SG4 run on W3SiGe5 (C2, #5), +5.4% shear strain between [001] and [010] finished: energy difference ΔE with respect to the unstrained lattice = 14.15 meV per atom, shear stress component = 5.740 GPa
MACE-MPA-0 (machine-learned potential) run on Sr6AlFeO2 (Fm-3m, #225), -1.5% uniaxial strain along [111] finished: energy difference ΔE with respect to the unstrained lattice = 1.492 meV per atom, uniaxial stress (tension positive) = -1.128 GPa
optB88-vdW run on ScAlN2 (R-3m, #166), -1.6% uniaxial strain along [11-20] finished: energy difference ΔE with respect to the unstrained lattice = 3.293 meV per atom, uniaxial stress (tension positive) = -6.549 GPa
DFT (LDA) run on AgAlSiS4 (I-4, #82), +1% biaxial strain in the (001) plane, other dimensions held finished: energy difference ΔE with respect to the unstrained lattice = 1.177 meV per atom, direction-averaged in-plane stress σ_ip (positive for tension) = 0.896 GPa
DFT-r2SCAN run on HgZn4S5 (I-4), +0.8% biaxial strain in the (001) plane finished: energy difference ΔE with respect to the unstrained lattice = 0.673 meV per atom, direction-averaged in-plane stress σ_ip (positive for tension) = 0.646 GPa
PET-OMat-S (machine-learned potential) run on D022 niobium trialuminide (I4/mmm, #139), -1.5% uniaxial strain along [100], other dimensions held finished: energy difference ΔE with respect to the unstrained lattice = 2.461 meV per atom, uniaxial stress (tension positive) = -3.278 GPa
PET-OMAD-S (machine-learned potential) run on Mg5ZnO6 (P-6m2, #187), +2% biaxial strain in the (11-20) plane finished: energy difference ΔE with respect to the unstrained lattice = 4.766 meV per atom, direction-averaged in-plane stress σ_ip (positive for tension) = 3.454 GPa
CHGNet 0.3.0 (machine-learned potential) run on AlBN2 (P3m1, #156), +2.25% shear strain between [11-20] and [1-100] finished: energy difference ΔE with respect to the unstrained lattice = -6.437 meV per atom, shear stress component = -8.064 GPa
DFT-PBEsol run on K3In2Br5 (I4/mmm), +3.38% shear strain between [110] and [001] finished: energy difference ΔE with respect to the unstrained lattice = 0.453 meV per atom, shear stress component = 0.125 GPa
PBEsol+D3(BJ) run on LiSi2P3 (Imm2, #44), +1.5% shear strain between [001] and [100] finished: energy difference ΔE with respect to the unstrained lattice = 0.108 meV per atom, shear stress component = 0.362 GPa
SevenNet-0 (machine-learned potential) run on chalcopyrite magnesium silicon diphosphide (I-42d, #122), -1% uniaxial strain along [110] finished: energy difference ΔE with respect to the unstrained lattice = 0.460 meV per atom, uniaxial stress (tension positive) = -0.690 GPa
DFT-r2SCAN run on CuBS2 (I-42d), +1% uniaxial strain along [110], other dimensions held finished: energy difference ΔE with respect to the unstrained lattice = 1.002 meV per atom, uniaxial stress (tension positive) = 2.263 GPa